Calculated properties

RPBE//rev-vdW-DF2 predicts that the reaction SiClI* → SiI* + Cl* on Mo/Si-terminated tetragonal MoSi2(110) has an activation barrier from the adsorbed reactant of 0.34 eV.
PBEsol ΔSCF on r2SCAN+rVV10 geometries gives a Ru atom (in O4Ru; bonded to 4 O) of reacted RuO4 (turned into CH3O4Ru (with CH3 from the slab, on Si)) on CH₃-terminated α-cristobalite SiO₂(101) (4.9 Si-CH₃/nm²) (0.61 nm⁻² coverage) (remark: its lab check passed, but had no case like this; its calibration, in a metal, may not carry over; other products may be lower; less sure, as electrons probably drifted into a level that the hole pulls down; functionals disagree widely; less sure for a transition metal in a compound) a core-level Ru 3d5/2 binding energy (from the vacuum level of the adsorbate-free surface, calibrated to one measured line) of 290.40 eV.
RPBE predicts that a single Zn adatom at a close-packed step of W(110) has an energy at the step's foot relative to the terrace of -0.439 eV.
DD-r2SCAN predicts that a pair made of a Sn substitutional on In and an O vacancy defect in bixbyite In₂O₃ in Ia3̄ (In site type: 6 × O at mean 2.19 Å, spin polarization 0 μB at q = +3 and 1 μB at q = +2) (remark: one charge is never the lowest (negative U); the pair isn't bound at some charges) has a mass-weighted displacement ΔQ between the charge states (+3/+2) of 2.50 amu^½ Å and a largest displacement of an atom between the charge states (+3/+2) of 0.17 Å.
HISS gives vacant O site near the junction of HfO₂ with the (001) surface of Ge (2.4 Å into the amorphous HfO2 from interface 1, the upper (001) face of Ge against HfO2, total charge +1, reaction: H in the O vacancy → the vacancy + H on a nearby anion) (remark: one path at one site in one model; the vacancy has moved by the end; not checked against measurements) a reaction energy (final less initial state) of -0.58 eV.
PBEsol predicts that Cl transport along the (112̄1)/[11̄00] symmetric tilt grain boundary in hexagonal close-packed Ru (remark: the same calculation in r2SCAN missed its lab check) has a segregation energy from its most stable site in bulk Ru (negative if bound) of -1.13 eV.
r2SCAN predicts that near-interfacial O_i defect in an a-SiO₂/a-InGaZnO₄ stack (within amorphous InGaZnO₄ at 4.7 Å from interface 1, bonding changes from 1 In + 1 O + 1 Zn at charge +2 to 1 Ga + 1 In + 1 Zn at charge -2) (remark: one site in one model; the glass itself may hold the carrier; not converged with the cell's size; its depth differs with its charge; the same calculation in HSE06 missed its lab check) has a transition level above valence band of amorphous InGaZnO4 (+2/+1) of 0.08 eV and a transition level above valence band of amorphous InGaZnO4 (+1/0) of 0.25 eV.
r2SCAN gives an additional H atom in a-Ta₅₀C₂₅N₂₅ (no ZPVE, mean of per-cell values) (remark: not checked against measurements; a cell of the glass isn't fully settled; a learned potential made the glass) a solution energy at the most stable site (per atom, from H2 gas) of -0.50 eV.
r2SCAN+rVV10 predicts that the reaction Ge-Ge + H2S → Ge-SH + H-Ge of one molecule with one Ge-Ge bond in amorphous-phase GeSe (at one 2.5 Å bond picked for a low product and as typical, with the attacked Ge bonded to 3 Se and 1 Ge, and the leaving Ge to 4 Ge at angles of 82°, 107° and 112° to the bond, in the product) (remark: a learned potential made the glass) has a distance from the attacked Ge to the leaving Ge of 3.81 Å, a distance from the attacked Ge to the molecule's S of 2.19 Å, a distance from the molecule's S to the transferred H of 4.55 Å and a distance from the leaving Ge to the transferred H of 1.56 Å.
TASK on r2SCAN geometries gives β-Ga2O3 (C2/m) with Lu on 1.67% of the Ga sites (6.3×10²⁰ cm⁻³) (periodic array of neutral dopants, site beside 6 O, at the undoped r2SCAN lattice, no spin-orbit coupling) (remark: not checked against measurements) a dopant scattering potential for electrons (rms matrix element times cell volume, between states 0.56 Å⁻¹ apart and 0.92 eV from the band edge) of 30 eV Å³.
PBEsol predicts that Mn diffusion along the Σ5 (310)[001] symmetric tilt grain boundary in fcc Rh (remark: the same calculation in r2SCAN missed its lab check) has an energy of the substitutional Mn above the most stable state of Mn there of 0.00 eV, an energy of the pair of substitutional Mn and a vacancy on Rh sites above the most stable state of Mn there of 1.45 eV and an energy of the Mn interstitial or interstitialcy above the most stable state of Mn there of 0.45 eV.
r2SCAN+rVV10 predicts that the band of the bend of OH bonded to two Hf (the higher in wavenumber of 2 such; 2 modes per cell) at the reacting site before the step O-H* + Si2Cl6 → O-Si(SiCl3)Cl2* + HCl (SiCl3 = trichlorosilyl) on OH-covered monoclinic HfO₂(1̄11) (2.3 terminal OH nm⁻², 2.3 bridging OH nm⁻²) (1.3 nm² per periodic cell) (remark: such values missed their lab check in r2SCAN+rVV10) has a harmonic wavenumber (intensity-weighted mean) of 1084 cm-1 and a harmonic wavenumber with D in place of H of 786 cm-1.
r2SCAN+rVV10 predicts that polar orthorhombic (Pca21) ZrO₂ with Lu on 6.25% of the cation sites and compensating vacancies on 1.56% of the O sites (biaxially strained (-2%) (001) film, single Zr₃₀Lu₂O₆₃ SQS, coherent polarization reversal, O-crossing path through Pbcm (cation planes traversed)) (remark: this method missed its lab check; real films switch at far lower fields) has an intrinsic coercive field from the path's steepest slope (forward) of 17.4 MV/cm and an intrinsic coercive field from the path's steepest slope (backward) of 16.6 MV/cm.
PBEsol ΔSCF on HSE06 geometries predicts that an O atom (bonded to 1 Al at 1.80 Å, 1 Ga at 1.83 Å and 1 In at 2.14 Å; 2.6 Å from the defect's centre; 0.4 Å into the amorphous Al2O3 from the interface) at an O vacancy with added F (charge +1; 2.3 Å into the amorphous Al2O3 from the interface) in a stack of amorphous Al2O3 on amorphous InGaZnO4 (remark: atoms' shifts narrowly missed their lab check; one small model of the interface) has a core-level O 1s binding-energy shift (relative to the mean line inside the amorphous Al2O3 without the defect) of 0.20 eV, an initial-state part of the O 1s shift (relative to the mean line inside the amorphous Al2O3 without the defect) of 0.82 eV and a final-state (screening) part of the O 1s shift (relative to the mean line inside the amorphous Al2O3 without the defect) of -0.62 eV.
DD-r2SCAN gives a Si substitutional on La in hexagonal La₂O₃ in P3̄m1 (overall spin moment 1 μB when the defect charge is 0, 0 μB when it is -1, metastable arrangement when it is -1) (remark: one charge is never the lowest (negative U); depends on the cell's size) a mass-weighted displacement ΔQ between the charge states (0/-1) of 2.39 amu^½ Å and a largest displacement of an atom between the charge states (0/-1) of 0.08 Å.
HSE06 gives an O vacancy in the near-interface region of the SiO₂/4H-SiC stack with polar interfaces, model 3 (1.9 Å into the amorphous SiO2 from interface 1, the Si face, (0001), of 4H-SiC against SiO2, total charge 0, reaction: Si-Si + H2 → Si-H + H-Si) (remark: one path at one site in one model; not checked against measurements) a reverse barrier of 2.64 eV.
r2SCAN + one-dimensional multiphonon theory with HSE06 coupling gives an As substitutional on O in zincite (ZnO) (net magnetization 2 μB (q = +1), 1 μB (q = 0)) (remark: from an extrapolated curve; other routes probably dominate; such values missed their lab check badly, and real capture can be far faster) a direct multiphonon capture cross-section at 300 K (electron capture at charge +1) of 1.1e-15 cm².
TASK predicts that N3≡Si• + SH near the polar-face Si₃N₄/GaN interface (1.0 Å into amorphous Si₃N₄ from interface 2 (N face, (0001̄), of GaN)) (remark: one site in one model; a metastable level in HSE06; a lower structure may be missing; the passivant also bonds to other atoms; the passivant doesn't stay bonded at the defect; the defect moves or rebonds away from this site; a nearby site is lower; a lower state of another sort isn't counted; the same calculation in HSE06 missed its lab check) has a transition level above valence band of GaN (+2/+1) of 3.01 eV.
rev-vdW-DF2 gives an ordered monolayer of the phosphonic acid C4H11O3P (R-PO(OH)2 → RPO3* + H2, R = butyl) on bare Ta(110) (4.35 molecules per nm², 1 per cell) (remark: this kind of calculation missed its lab check; such changes were mostly too negative) a change in work function on coating of -2.16 eV.
HSE06 gives a Re substitutional on Zn in cubic ordered ZnSe₀.₂₅S₀.₇₅ in P4̄3m (ordered alloy) (remark: spin-orbit coupling matters here, and is left out; less sure for a partly filled d or f shell; a charge may not be stable; the host's gap may be too narrow) a transition level above valence band (+3/+2) of 0.09 eV, a transition level below conduction band (+3/+2) of 2.94 eV, a transition level above valence band (0/-1) of 2.99 eV and a transition level below conduction band (0/-1) of 0.04 eV.
r2SCAN gives a pair made of a B substitutional on Be and a B substitutional on Be in α-BeO (energetically preferred configuration in each charge state) (remark: not checked against measurements) a lowest principal value of the elastic dipole (positive if it expands the crystal) (charge -1, Fermi level at the valence band top) of -1.1 eV, a middle principal value of the elastic dipole (positive if it expands the crystal) (charge -1, Fermi level at the valence band top) of 10.6 eV and a highest principal value of the elastic dipole (positive if it expands the crystal) (charge -1, Fermi level at the valence band top) of 25.2 eV.
r2SCAN+rVV10 predicts that the band of the C-O stretch of O bonded to C and three Mo (one mode per cell) at the reacting site after the step W(CO)6 → W(CO)5* + CO* on bare Mo(110) (1.1 nm² cell) (remark: not checked against measurements; the product may have lower forms) has an infrared intensity (per cell, field normal to the surface) of 0.1 km/mol.
r2SCAN+rVV10 predicts that a Hf atom (in C6H16HfN2; bonded to 2 N, and to 3 O of the surface) of the adsorbed product of the step O-H* + O-Hf(NEtMe)3* → (O)2Hf(NEtMe)2* + HNEtMe (earlier: Hf(NEtMe)4 binds at O-H and loses NEtMe as HNEtMe) on a-InGaZnO₄ with OH coverage of 6.9 nm⁻² (0.86 nm⁻² coverage) (remark: one small patch, and a learned potential made the glass; the surface is metastable, as it has a lower form; the product may have lower forms) has a shortest bond length Hf-N of 2.03 Å, a longest bond length Hf-N of 2.35 Å, a shortest bond length Hf-O (to the surface) of 1.88 Å, a longest bond length Hf-O (to the surface) of 2.27 Å and a height above the adsorbate-free surface's top heavy atom of 0.5 Å.
HSE06 predicts that a pair made of an O substitutional on N and a Ga vacancy defect in wurtzite GaN in P6₃mc (net magnetization 1 μB (q = -1), 0 μB (q = -2)) (remark: from an extrapolated curve; such barriers missed their lab check, and real ones can be far lower) has a classical capture barrier from the configuration-coordinate curves (hole capture at charge -2) of 1.18 eV.
ωB97M-V//r2SCAN+rVV10 predicts that the reaction Ga* + 3 F* + HBr(g) → Ga vacancy + GaF2Br(g) + HF(g) at a top Ga atom (originally bonded to 6 F) on sixfold-coordinated site on GaF₃(011̄2) (2.01 nm² slab cell) (remark: r2SCAN+rVV10 missed its lab check on which materials etch) has an overall reaction energy per atom removed of 3.81 eV.
r2SCAN on HSE06 geometries predicts that a Pd substitutional on Si in 4H-SiC (4H polytype, charge -2, spin 1, on the hexagonal site of Si, about C3v symmetry, nucleus: Si with 4 C at 1.80 to 1.90 Å, 3.08 Å from the atom with the most spin, mean of 3 alike) (remark: the ground state is unsure) has a net spin on the atom (in its Voronoi cell) of 0.009 electrons.
r2SCAN ΔSCF on r2SCAN+rVV10 geometries predicts that a surface Co atom (bonded to 9 Co, and to O of the adsorbate; 0.1 Å above the adsorbate-free surface's top heavy atom; one of 2 alike) beside the adsorbed product of the step OMe* → O* + CH3* (earlier: OMe is adsorbed alone) on pristine cobalt (0001) substrate (1.19 nm⁻² coverage) (remark: the product may have lower forms; about the mean of a spin-split line) has a core-level Co 2p3/2 binding-energy shift (relative to the substrate's own line) of 0.08 eV, an initial-state part of the Co 2p3/2 shift (relative to the substrate's own line) of 0.08 eV and a final-state (screening) part of the Co 2p3/2 shift (relative to the substrate's own line) of 0.00 eV.
PBEsol on HSE06 geometries predicts that a substitutional W atom in diamond cubic Si (charge -1, spin 1/2, about D2d symmetry, nucleus: Si with 4 Si at 2.36 Å, 6.66 Å from the atom with the most spin, mean of 8 alike) (remark: the isotropic part lacks core polarization) has an isotropic ²⁹Si hyperfine coupling a of 1.58 MHz and an axial ²⁹Si hyperfine coupling b (A∥ = a + 2b) of 0.04 MHz.
PBEsol gives Sr/Ta co-substituted rutile TiO₂ (1 Sr and 2 Ta per 16 f.u., each replacing one Ti) (energetically most favorable arrangement found, no external stress, P1 space group, axes of the rutile parent cell with a ≤ b, single-domain fixed-cell response at 0 K) (remark: the same calculation in r2SCAN+rVV10 missed its lab check; the rutile cell can't hold a distortion that may lower it; the cell is polar, so this may be a frozen ferroelectric's response; undoped rutile TiO2 comes out much too soft) a mean static permittivity of 153, a static permittivity along a of 127, a static permittivity along b of 134 and a static permittivity along c of 198.
PBEsol on rescaled r2SCAN geometries gives an additional F atom in a-Ru₇₂B₂₈ (in one cell, at the highest saddle of the easiest endless path, with nearby atoms Ru 2.06, Ru 2.08, Ru 2.08, Ru 2.14, Ru 2.60 Å away, without zero-point energy) (remark: not checked against measurements; for H in metallic glasses such barriers are mostly above the measured ones; a learned potential made the glass) an activation energy of permeation (per atom, from F2 gas) of 1.77 eV.
LAK on r2SCAN geometries predicts that a Zn atom (neighbours O at 1.84, 1.85 and 1.98 Å; nearest metal In at 3.07 Å; 3.83 Å from the defect) at an O vacancy (charge +2; the missing O was bonded to 1 In and 2 Ga; nearest metals Ga at 2.1 Å, In at 2.1 Å, Ga at 2.6 Å, Ga at 3.0 Å and In at 3.5 Å) in amorphous multicomponent oxide with In, Ga and Zn cations in a mole ratio of 1:4:1 (remark: such values missed their lab check; a learned potential made the glass) has a quadrupole coupling C_Q of ⁶⁷Zn of 47.7 MHz and a field-gradient asymmetry η of 0.70.
RPBE on r2SCAN geometries predicts that Ir migration by the vacancy mechanism in Ti2AlC in P63/mmc (on Al's site, paired with a vacancy of Al) (remark: the same calculation in r2SCAN missed its lab check; diffusion in real samples may be far faster) has an activation energy of diffusion with equilibrium vacancies (against bulk Al) of 3.33 eV.